r²SCAN predicts that monoclinic GaZnZr (space group C2/m, #12) has a mean distance from the Zn site to its 10 nearest neighbours of 2.805 Å.